[DFT (r2SCAN)] Zr2CO [R-3m, #166]: colour CIELAB (L*) = 84, colour CIELAB (a*) = -3, colour CIELAB (b*) = 19, colour CIELAB (C*) = 19
[r2SCAN+rVV10] CsPu2Cl6 [C2/m]: magnetisation = 0.39 T
[r2SCAN+SOC] Al2CS [I-42d, #122]: r2SCAN gap with the coupling = 2.06 eV
[DFT (r2SCAN)] Ag3Zn7Al2 [P2/m]: formation energy = 0.06 eV/atom
[DFT (r2SCAN)] MnFe2Co [I4/mmm, #139]: mean Bader basin volume (Mn) = 11.0 Å³, mean Bader basin volume (Fe) = 11.8 Å³, mean Bader basin volume (Co) = 12.5 Å³
[r2SCAN+rVV10] InCrS3 [Cmc21, #36]: nearest neighbours (In–S) = 2.40 Å, nearest neighbours (Cr–S) = 2.42 Å
[DFT (r2SCAN)] TiVMoRh [P4mm, #99]: states at the Fermi level = 0.39 per eV per atom
[hybrid DFT (HSE06)] K2NpSnS4 [P2/m, #10]: theoretical band gap = 1.28 eV